First-principles data

Calculations on monoclinic FeMnPtPd2Ni3 (space group Pm) with PBEsol yield a FePt2Pd2Ni3–FeMn2Pd2Ni3 mixing energy (P2/m endmembers as reference) of -3.694 meV/atom, a Poisson's ratio (Hill) of 0.309, a polycrystalline P-wave velocity of 5.342 km s⁻¹, a shear sound speed (polycrystalline) of 2.807 km s⁻¹ and an elastic-constant Debye temperature T_D of 400.4 K.